Simulation summary

RPBE gives Pd<sub>4</sub>GeSi<sub>3</sub> in Pm, monoclinic (-3% biaxial strain parallel to (010)) a density of states within about 0.2 eV of the Fermi level of 0.227 states/eV per atom.
DFT (PBE) predicts that Y2FeAlO6 in Fm-3m (at 10 GPa) has a volume of 9.9 Å³ per atom.
PBE+D3(BJ) predicts that In<sub>4</sub>Se<sub>3</sub>S in P-3m1, trigonal (P-3m1 ordering, 17% unlike pairs) has a mean electron effective mass of 0.09 electron masses.
DFT-LDA predicts that GeWO5 in Pmma (+1% uniaxial strain along [100]) has an energy relative to the unstrained cell of 0.993 meV/atom and a uniaxial stress, positive in tension of 2.971 GPa.
PET-MAD-S 1.6 (machine-learned potential) predicts that NaAgClBr in R3m, rhombohedral has an elastic constant C44 of 12.68 GPa, a Poisson's ratio (Hill average) of 0.349, a longitudinal speed of sound in a polycrystal of 3.392 km/s, a transverse speed of sound in a polycrystal of 1.632 km/s and an elastic Debye temperature of 190.5 K.
PET-MAD-S 1.6 (machine-learned potential) gives KSn2AsBr2 in P-6m2 (+1.2% shear strain between [0001] and [11-20]) an energy relative to the unstrained cell of 0.271 meV/atom and a shear stress of 0.248 GPa.
PET-OMat-S (machine-learned potential) predicts that CrTiNbN3 in P3m1 (remark: without LO-TO splitting) has a highest zone-center phonon frequency of 565 cm⁻¹.
DFT (PBEsol) gives SbFe<sub>3</sub>O<sub>6</sub> in R3, rhombohedral a density of states within about 0.2 eV of the Fermi level of 0.741 states/eV per atom, a spin polarisation near the Fermi level of -20.73 % and a largest spin moment on one atom of 3.555 μB.
DFT-LDA gives MnCuZnAl in P4mm, tetragonal (at a pressure of 12 GPa) a net magnetic moment of 0.52 μB per atom.
MACE-MPA-0 (machine-learned potential) gives GaAl<sub>3</sub>O<sub>6</sub> in R3, rhombohedral ((0001) in-plane biaxial strain of +1.5%, no out-of-plane cell relaxation) an energy relative to the unstrained cell of 7.177 meV/atom and a mean in-plane stress, positive in tension of 8.234 GPa.
DFT (PBEsol) gives Sr4Bi3 in I-43d (+2.4% uniaxial strain along [111]) an energy relative to the unstrained cell of 1.606 meV/atom and a uniaxial stress, positive in tension of 0.708 GPa.
rVV10 gives HfSnS2Se2 in P3m1 (-2.25% uniaxial strain along [11-20]) a volume of 24.8 Å³ per atom.
DFT (PBE) gives MgCdZn2O4 in P3m1 (P3m1 order with 40% unlike pairs) an energy relative to the P3m1 order with 20% unlike pairs of -3.776 meV/atom.
DFT-LDA predicts that O3-potassium chromium disulfide (-3.6% biaxial strain parallel to (0001)) has a net magnetic moment of 0.75 μB per atom.
In the lab, CdS (F-43m) shows an electronic permittivity of 5.27 (zincblende) and a refractive index of 2.5 (hawleyite, at 589 nm). DFT (PBEsol) gives hawleyite (cadmium sulfide) (remark: doubtful) a mean electronic relative permittivity of 6.524 and a long-wavelength refractive index (mean over directions) of 2.554.
DFT (PBEsol) predicts that TaNb<sub>2</sub>N<sub>3</sub> in P-6m2, hexagonal (+3% biaxial strain parallel to (0001)) has a volume of 11.2 Å³ per atom.
rev-vdW-DF2 predicts that InB<sub>4</sub>As<sub>5</sub> in R3m, rhombohedral has a calculated band gap of 0.00 eV.
DFT (PBEsol) predicts that MnPtPdNi in Pmmm (+5.4% shear strain between [001] and [100]) has a net magnetic moment of 1.13 μB per atom.
DFT (PBEsol) predicts that ReCuZnAl in P4mm (at 8 GPa) has a density of states within about 0.2 eV of the Fermi level of 0.726 states/eV per atom and a mean Fermi velocity of 4.300 10⁵ m/s.
MACE-MPA-0 (machine-learned potential) predicts that HfTi<sub>2</sub>Nb<sub>2</sub>N<sub>5</sub> in R3m, rhombohedral has a formation energy of -1.46 eV per atom.
GFN1-xTB (tight binding) predicts that Ga<sub>3</sub>Al<sub>2</sub>PAs<sub>4</sub> in R3m, rhombohedral has a volume of 22.7 Å³ per atom.
r2SCAN meta-GGA gives Zr2TiGeO8 in Cm (+3% biaxial strain in the (100) plane, other dimensions held) (remark: doubtful) a hole mass (harmonic mean over directions) of 7.523 m_e.
DFT (PBE) predicts that PdAuSn<sub>8</sub> in C222, orthorhombic (-1% biaxial strain parallel to (001)) has a density of states within about 0.2 eV of the Fermi level of 0.396 states/eV per atom and a mean in-plane stress, positive in tension of -1.064 GPa.
PBEsol+D3 gives In<sub>4</sub>O<sub>4</sub>TeSe in Cmmm, orthorhombic a density of states within about 0.2 eV of the Fermi level of 0.215 states/eV per atom.